DFT results

With BEEF-vdW on rev-vdW-DF2 geometries, we obtain for an ordered monolayer of the alcohol C4H10O (R-OH → RO* + ½ H2, R = butyl) on bare Ni(111) surface (surface density 4.81 molecules per nm², 1 in each cell) (remark: not checked against measurements; uncertain by about 0.2 μB) a change in the ferromagnetic slab's spin moment on coating of 0.1 μB per molecule. Calculations on an ordered monolayer of the phosphonic acid C18H39O3P (R-PO(OH)2 → RPO3H* + ½ H2, R = octadecyl) on bare Co(0001) surface (surface density 3.17 molecules per nm², 1 in each cell) with optB88-vdW on rev-vdW-DF2 geometries (remark: not checked against measurements; uncertain by about 0.2 μB) yield a change in the ferromagnetic slab's spin moment on coating of 0.1 μB per molecule.